| formula | symmetry | method | remark | result |
|---|---|---|---|---|
| VHg | R-3m | PBEsol | not the ground state | enthalpy of formation 0.43 eV per atom |
| NbK₂FrO₄ | I4̄2m, #121 | PBEsol | - | elastic stiffness coefficient c13 25.02 GPa; elastic stiffness coefficient c33 33.07 GPa; elastic stiffness coefficient c44 10.39 GPa; Poisson's ratio (Hill) 0.355; polycrystalline longitudinal sound velocity 3.228 km/s; shear sound speed (polycrystalline) 1.532 km/s |